Calculated properties

methylated amorphous SiO2 (a model of SiOCH), with 2.8 Si-CH3 and 1.4 OH per nm², reaction O-H* + MoOCl4 → O-MoOCl3* + HCl, 1.45 nm² cell
functional: HSE06-D3(BJ)//r2SCAN+rVV10
remark: r2SCAN+rVV10 missed its lab check on barriers; one patch of a glass that a learned potential made; the slab may have a lower form
surface reaction barrier starting from the adsorbed state: 0.73 eV
TS energy relative to separated reactants: -0.16 eV

otherwise clean Si(001)-2×1, strained by −3.0% in its plane, reaction Cl* + H* → HCl(g) (recombinative desorption) at neighbouring atoms of two dimers in one row (Si-Cl and Si-H), 2.22 nm² cell
functional: r2SCAN+rVV10
remark: this method missed its lab check on barriers; a state with two lone dangling bonds may have a lower, spin-polarized form; no saddle was found
activation energy: 2.64 eV